DFT results

MnPt6Al [No. 123]
functional: r²SCAN
optical dielectric constant (real part, 633 nm): -0.21
optical dielectric constant (imaginary part, 633 nm): 27

Er5Sb3 [No. 62]
functional: r²SCAN+rVV10
optical dielectric constant (real part, 633 nm): 3.9
optical dielectric constant (imaginary part, 633 nm): 11

Hf2FePt [No. 123]
functional: r²SCAN
optical dielectric constant (real part, 633 nm): 2.5
optical dielectric constant (imaginary part, 633 nm): 17

Ta3Sb [No. 123]
functional: r²SCAN
optical dielectric constant (real part, 633 nm): 2.8
optical dielectric constant (imaginary part, 633 nm): 25